Simulation summary

* 3C polytype of SiC (F-43m) with gallium substituting for 3.12% of the silicon at a dopant density of 1.5×10²¹ cm⁻³, periodically doped with neutral impurities, r2SCAN cell parameters from before doping, excluding SOC: r2SCAN meta-GGA (remark: not checked against measurements) VBM energy of the doped crystal relative to the pristine VBM, after alignment at the host cores 0.134 eV, VBM spectral weight 88 %, Ga share of the VB edge 4.6 %, change in CBM energy due to doping, with the host atom cores as reference 0.109 eV, spectral weight retained by the conduction band edge 98 %, Ga character of the CBM 2.1 %
* SiGe (F-43m) with P on 6.25% of the Si sites (1.5×10²¹ cm⁻³), ordered alloy, periodic array of neutral dopants, at the undoped r2SCAN lattice, no spin-orbit coupling: r2SCAN meta-GGA (remark: not checked against measurements) VBM energy of the doped crystal relative to the pristine VBM, after alignment at the host cores -0.105 eV, VBM spectral weight 97 %, P share of the VB edge 2.8 %, change in CBM energy due to doping, with the host atom cores as reference -0.099 eV, spectral weight retained by the conduction band edge 96 %, P character of the CBM 7.2 %
* InGaZnO4 (space group R3m) doped with 3.1×10²¹ cm⁻³ Ti on 25% of the Ga sites, crystalline, Ga and Zn in distinct layers, ordered neutral dopants, lattice constants fixed at pristine r2SCAN values, SOC neglected: r2SCAN meta-GGA (remark: not checked against measurements; dopant states pin the Fermi level, so the carrier count is an estimate) VBM energy of the doped crystal relative to the pristine VBM, after alignment at the host cores -0.130 eV, VBM spectral weight 97 %, Ti share of the VB edge 1.0 %, energy of the minority-spin valence band edge relative to the majority-spin edge 0.005 eV, change in CBM energy due to doping, with the host atom cores as reference 0.180 eV, spectral weight retained by the conduction band edge 94 %
* hexagonal ZnO (P63mc) with F substituting for 2.78% of the O atoms (1.2×10²¹ cm⁻³), periodically doped with neutral impurities, r2SCAN cell parameters from before doping, excluding SOC: HSE06 on r2SCAN geometries (remark: not checked against measurements) VBM energy of the doped crystal relative to the pristine VBM, after alignment at the host cores -0.025 eV, VBM spectral weight 92 %, F share of the VB edge 0.1 %, change in CBM energy due to doping, with the host atom cores as reference -0.191 eV, spectral weight retained by the conduction band edge 99 %, F character of the CBM 0.7 %
* InP:C (F-43m, N_C = 3.1×10²⁰ cm⁻³, 1.56% of P sites), neutral dopants in a periodic supercell, lattice constants fixed at the undoped r2SCAN+rVV10 values, without SOC: LAK on r2SCAN geometries (remark: not checked against measurements) VBM energy of the doped crystal relative to the pristine VBM, after alignment at the host cores 0.032 eV, VBM spectral weight 98 %, C share of the VB edge 2.0 %, change in CBM energy due to doping, with the host atom cores as reference -0.038 eV, spectral weight retained by the conduction band edge 97 %, C character of the CBM 1.5 %
* GaAs (F-43m) with Se on 3.7% of the As sites (8.1×10²⁰ cm⁻³), periodic array of neutral dopants, at the undoped r2SCAN lattice, no spin-orbit coupling: LAK on r2SCAN geometries (remark: not checked against measurements) VBM energy of the doped crystal relative to the pristine VBM, after alignment at the host cores -0.076 eV, VBM spectral weight 98 %, Se share of the VB edge 1.6 %, change in CBM energy due to doping, with the host atom cores as reference -0.167 eV, spectral weight retained by the conduction band edge 80 %, Se character of the CBM 5.1 %
* InAs (F-43m) with Cd on 6.25% of the In sites (1.1×10²¹ cm⁻³), periodic array of neutral dopants, at the undoped r2SCAN+rVV10 lattice, no spin-orbit coupling: LAK on r2SCAN geometries (remark: not checked against measurements) VBM energy of the doped crystal relative to the pristine VBM, after alignment at the host cores 0.123 eV, VBM spectral weight 97 %, Cd share of the VB edge 3.4 %, change in CBM energy due to doping, with the host atom cores as reference 0.122 eV, spectral weight retained by the conduction band edge 98 %, Cd character of the CBM 2.4 %
* InGaZnO4 (space group R3m) doped with 1.4×10²¹ cm⁻³ Tl on 11.1% of the In sites, crystalline, Ga and Zn in distinct layers, ordered neutral dopants, lattice constants fixed at pristine r2SCAN values, SOC neglected: r2SCAN meta-GGA (remark: not checked against measurements) VBM energy of the doped crystal relative to the pristine VBM, after alignment at the host cores 0.009 eV, VBM spectral weight 99 %, Tl share of the VB edge 0.2 %, change in CBM energy due to doping, with the host atom cores as reference -0.119 eV, spectral weight retained by the conduction band edge 98 %, Tl character of the CBM 7.4 %
* SiGe:Bi (F-43m, N_Bi = 8.7×10²⁰ cm⁻³, 3.7% of Si sites), ordered alloy, neutral dopants in a periodic supercell, undoped r2SCAN lattice parameters, without SOC: HSE06 on r2SCAN geometries (remark: not checked against measurements) VBM energy of the doped crystal relative to the pristine VBM, after alignment at the host cores -0.018 eV, VBM spectral weight 98 %, Bi share of the VB edge 4.1 %, change in CBM energy due to doping, with the host atom cores as reference -0.098 eV, spectral weight retained by the conduction band edge 93 %, Bi character of the CBM 4.7 %
* InGaZnO4 (R3m) with Ge on 25% of the Ga sites (3.1×10²¹ cm⁻³), crystal with Ga and Zn in separate layers, periodic array of neutral dopants, at the undoped r2SCAN lattice, no spin-orbit coupling: TASK on r2SCAN geometries (remark: not checked against measurements) VBM energy of the doped crystal relative to the pristine VBM, after alignment at the host cores -0.136 eV, VBM spectral weight 99 %, Ge share of the VB edge 0.1 %, change in CBM energy due to doping, with the host atom cores as reference -0.413 eV, spectral weight retained by the conduction band edge 96 %, Ge character of the CBM 9.5 %
* SnO2 (P42/mnm) with Nb on 6.25% of the Sn sites (1.7×10²¹ cm⁻³), periodic array of neutral dopants, at the undoped r2SCAN lattice, no spin-orbit coupling: LAK on r2SCAN geometries (remark: not checked against measurements; dopant states pin the Fermi level, so the carrier count is an estimate) VBM energy of the doped crystal relative to the pristine VBM, after alignment at the host cores -0.001 eV, VBM spectral weight 100 %, Nb share of the VB edge 0.0 %, energy of the minority-spin valence band edge relative to the majority-spin edge -0.003 eV, change in CBM energy due to doping, with the host atom cores as reference 0.219 eV, spectral weight retained by the conduction band edge 83 %
* InP (F-43m) with S on 6.25% of the P sites (1.2×10²¹ cm⁻³), periodic array of neutral dopants, at the undoped r2SCAN+rVV10 lattice, no spin-orbit coupling: LAK on r2SCAN geometries (remark: not checked against measurements) VBM energy of the doped crystal relative to the pristine VBM, after alignment at the host cores -0.119 eV, VBM spectral weight 96 %, S share of the VB edge 2.2 %, change in CBM energy due to doping, with the host atom cores as reference -0.209 eV, spectral weight retained by the conduction band edge 95 %, S character of the CBM 3.6 %
* As-doped Ge (Fd-3m, 6.8×10²⁰ cm⁻³, 1.56 at.% substitutional As), periodic dopants in charge state q = 0, undoped lattice parameters from r2SCAN, w/o SOC, CB edge taken as Ec(L): r2SCAN meta-GGA (remark: not checked against measurements) VBM energy of the doped crystal relative to the pristine VBM, after alignment at the host cores -0.062 eV, VBM spectral weight 99 %, As share of the VB edge 1.4 %, change in CBM energy due to doping, with the host atom cores as reference -0.084 eV, spectral weight retained by the conduction band edge 97 %, As character of the CBM 1.8 %
* hexagonal ZnO (P63mc) with Si substituting for 2.78% of the Zn atoms (1.2×10²¹ cm⁻³), periodically doped with neutral impurities, r2SCAN cell parameters from before doping, excluding SOC: HSE06 on r2SCAN geometries (remark: not checked against measurements) VBM energy of the doped crystal relative to the pristine VBM, after alignment at the host cores -0.026 eV, VBM spectral weight 82 %, Si share of the VB edge 0.0 %, change in CBM energy due to doping, with the host atom cores as reference -0.321 eV, spectral weight retained by the conduction band edge 98 %, Si character of the CBM 1.0 %
* In2O3 in the Ia-3 structure with 3.12% substitution of In by Ti (9.5×10²⁰ cm⁻³), charge-neutral periodic doping, site bonded to 6 oxygen atoms, cell fixed to the undoped r2SCAN lattice, dopant site symmetry 2, no spin-orbit interaction: TASK on r2SCAN geometries (remark: not checked against measurements; another form is close in energy, and other methods may prefer it) VBM energy of the doped crystal relative to the pristine VBM, after alignment at the host cores -0.034 eV, VBM spectral weight 93 %, Ti share of the VB edge 0.0 %, change in CBM energy due to doping, with the host atom cores as reference 0.001 eV, spectral weight retained by the conduction band edge 98 %, Ti character of the CBM 0.6 %
* beta-Ga2O3 (C2/m) containing 1.6×10²¹ hydrogen atoms per cubic centimeter in place of 2.78% of its oxygen atoms, dopants: neutral and periodic, site neighbors: 3 Ga (1 tetrahedral), lattice: undoped r2SCAN, site symmetry: m, SOC: off: HSE06 on r2SCAN geometries (remark: not checked against measurements; another form is close in energy, and other methods may prefer it) VBM energy of the doped crystal relative to the pristine VBM, after alignment at the host cores -0.046 eV, VBM spectral weight 89 %, H share of the VB edge 0.1 %, change in CBM energy due to doping, with the host atom cores as reference 0.028 eV, spectral weight retained by the conduction band edge 93 %, H character of the CBM 1.7 %
* SiGe:P (F-43m, N_P = 3.7×10²⁰ cm⁻³, 1.56% of Ge sites), ordered alloy, neutral dopants in a periodic supercell, undoped r2SCAN lattice parameters, without SOC: TASK on r2SCAN geometries (remark: not checked against measurements) VBM energy of the doped crystal relative to the pristine VBM, after alignment at the host cores -0.030 eV, VBM spectral weight 99 %, P share of the VB edge 0.5 %, change in CBM energy due to doping, with the host atom cores as reference -0.059 eV, spectral weight retained by the conduction band edge 96 %, P character of the CBM 2.8 %
* 2H-MoSe2 (space group P63/mmc) doped with 2.0×10²¹ cm⁻³ rhenium occupying 12.5% of the molybdenum sites, neutral dopants periodically arranged in the layered bulk, cell fixed to the undoped r2SCAN+rVV10 one, spin-orbit interaction omitted: TASK on r2SCAN+rVV10 geometries (remark: not checked against measurements) VBM energy of the doped crystal relative to the pristine VBM, after alignment at the host cores -0.094 eV, VBM spectral weight 96 %, Re share of the VB edge 5.8 %, energy of the minority-spin valence band edge relative to the majority-spin edge 0.078 eV, change in CBM energy due to doping, with the host atom cores as reference -0.093 eV, spectral weight retained by the conduction band edge 82 %
* InGaZnO4 (space group R3m) doped with 1.4×10²¹ cm⁻³ W on 11.1% of the In sites, layered Ga/Zn ordering, periodically repeated neutral impurities of Cs symmetry, r2SCAN lattice of the pure host crystal, spin-orbit coupling not included: r2SCAN meta-GGA (remark: not checked against measurements; its carriers are neither clearly free nor bound) VBM energy of the doped crystal relative to the pristine VBM, after alignment at the host cores -0.002 eV, VBM spectral weight 99 %, W share of the VB edge 0.1 %, energy of the minority-spin valence band edge relative to the majority-spin edge 0.002 eV, change in CBM energy due to doping, with the host atom cores as reference 0.030 eV, spectral weight retained by the conduction band edge 90 %
* ZnO (P63mc) with Zr on 2.78% of the Zn sites (1.2×10²¹ cm⁻³), periodic array of neutral dopants, at the undoped r2SCAN lattice, no spin-orbit coupling: TASK on r2SCAN geometries (remark: not checked against measurements) VBM energy of the doped crystal relative to the pristine VBM, after alignment at the host cores 0.008 eV, VBM spectral weight 82 %, Zr share of the VB edge 0.1 %, change in CBM energy due to doping, with the host atom cores as reference -0.111 eV, spectral weight retained by the conduction band edge 97 %, Zr character of the CBM 1.0 %
* In2O3 (Ia-3) with Sb on 3.12% of the In sites (9.5×10²⁰ cm⁻³), periodic array of neutral dopants, site beside 6 O, at the undoped r2SCAN lattice, site symmetry -3, no spin-orbit coupling: LAK on r2SCAN geometries (remark: not checked against measurements; another form is close in energy, and other methods may prefer it) VBM energy of the doped crystal relative to the pristine VBM, after alignment at the host cores -0.061 eV, VBM spectral weight 93 %, Sb share of the VB edge 0.1 %, change in CBM energy due to doping, with the host atom cores as reference -0.209 eV, spectral weight retained by the conduction band edge 94 %, Sb character of the CBM 5.1 %
* GaAs:Ge (F-43m, N_Ge = 8.1×10²⁰ cm⁻³, 3.7% of As sites), periodically doped with neutral impurities, r2SCAN cell parameters from before doping, excluding SOC: r2SCAN meta-GGA (remark: not checked against measurements) VBM energy of the doped crystal relative to the pristine VBM, after alignment at the host cores 0.157 eV, VBM spectral weight 90 %, Ge share of the VB edge 8.5 %, change in CBM energy due to doping, with the host atom cores as reference 0.074 eV, spectral weight retained by the conduction band edge 96 %, Ge character of the CBM 0.8 %
* ZnO (P63mc) with In on 2.78% of the Zn sites (1.2×10²¹ cm⁻³), periodic array of neutral dopants, at the undoped r2SCAN lattice, no spin-orbit coupling: HSE06 on r2SCAN geometries (remark: not checked against measurements) VBM energy of the doped crystal relative to the pristine VBM, after alignment at the host cores -0.024 eV, VBM spectral weight 95 %, In share of the VB edge 0.1 %, change in CBM energy due to doping, with the host atom cores as reference -0.266 eV, spectral weight retained by the conduction band edge 98 %, In character of the CBM 6.0 %
* 4H-SiC (P63mc) with a substitutional N concentration of 1.0×10²¹/cm³ (2.08% of C lattice sites), dopants: neutral and periodic, site: quasi-cubic, neighbors: 4 Si, lattice: undoped r2SCAN, site symmetry: 3m, SOC: off: LAK on r2SCAN geometries (remark: not checked against measurements; another form is close in energy, and other methods may prefer it) VBM energy of the doped crystal relative to the pristine VBM, after alignment at the host cores -0.044 eV, VBM spectral weight 98 %, N share of the VB edge 0.6 %, change in CBM energy due to doping, with the host atom cores as reference -0.099 eV, spectral weight retained by the conduction band edge 99 %, N character of the CBM 1.9 %